Simulation summary

Compound; System; Theory; Cd Bader charge [e]; Total Bader charge of the ligands [e]; Outward movement of the Cd atom [angstrom]; Shortest Cd–surface bond length [angstrom]; Number of remaining Cd–surface bonds
CdF₂(111) surface; top Cd atom (originally bonded to 7 F) carrying 1 py (py = pyridine), 1.50 nm² supercell; r²SCAN+rVV10; 1.48; 0.14; 0.14; 2.31; 7